Calculated properties

formula, space group, functional, remark, formation energy per atom [eV atom⁻¹]
Ba2Y4Se5S, C2/m, r2SCAN meta-GGA, -, -2.17
Ca3Ni4In4, I-43m, r2SCAN meta-GGA, -, -0.36
YB2C, Pbam, HSE06 hybrid DFT, doubtful: it includes the strain energy of another functional's geometry, -0.60
Mg2CdHgSe4, I-42m, SCAN, doubtful: it includes the strain energy of another functional's geometry, -0.93
Cs2Te3, Cmc2_1, WC, doubtful: it includes the strain energy of another functional's geometry, -0.73
Ag2BiF8, C2/m, optB88-vdW, doubtful: it includes the strain energy of another functional's geometry, -1.65
Ge3PO4F3, P1, SevenNet-l3i5 (machine-learned potential), -, -1.93
MgZn2CdSSeTe2, P1, GGA-PBEsol, -, -0.65